formula; space group; theory; remark; result; experiment
Ba4Mo9S22 (barium molybdenum sulfide); P1; r²SCAN+rVV10; -; net magnetization 0.00 μB per atom; -
IrBi2 intermetallic; P2_1/c; r²SCAN+rVV10; -; V/N 24.7 Å^3/atom; -
RbCaOsO4 (rubidium calcium osmium oxide); P4/nmm; r2SCAN meta-GGA; -; "crystal density 6.35 g/cm³; cohesive energy Ec 5.11 eV per atom"; -
Ni5Zr3Te6 (nickel zirconium telluride); Cm; r²SCAN+rVV10; -; V/N 22.8 Å^3/atom; -
CuMnCl4 (copper manganese chloride); P2_1/c; r²SCAN+rVV10; -; V/N 20.9 Å^3/atom; -
NbSn13 intermetallic; P4/m; r2SCAN meta-GGA; the magnetic order is undecided; "largest local moment 0.27 μ_B; magnetic polarization J 0.01 T; abs(P(EF)) 1 %; energy by which FM order is favored over the best competing order 1 meV per magnetic atom"; -
LaCuGe (lanthanum copper germanide); P6_3/mmc; GGA-PBE; -; "crystal density 6.85 g/cm³; decomposition energy ΔEd (compound minus competing phases) -78 meV atom⁻¹; cohesive energy Ec 4.50 eV per atom; density of states at the Fermi energy 0.21 per eV per atom"; -
Ba3FeAuO4 (barium iron gold oxide); I4/mcm; r2SCAN meta-GGA; -; V/N 19.9 Å^3/atom; -
KPd3BiS2 (potassium palladium bismuth sulfide); R-3m; r2SCAN meta-GGA; -; formation energy from the elements -0.50 eV per atom; -
ordered Sr0.25Ca0.75S; Pm-3m; r²SCAN+rVV10; -; V/N 24.0 Å^3/atom; -
BeCO3; Pna2_1; GGA-PBE; -; formation energy from the elements -1.86 eV per atom; BeCO3 (phase not stated): formation enthalpy = -245 kcal/mol (298.15 K)
cubic perovskite AgNiF3; Pm-3m; r²SCAN+rVV10; -; "crystal density 6.18 g/cm³; decomposition energy ΔEd (compound minus competing phases) 20 meV atom⁻¹; cohesive energy Ec 3.97 eV per atom"; -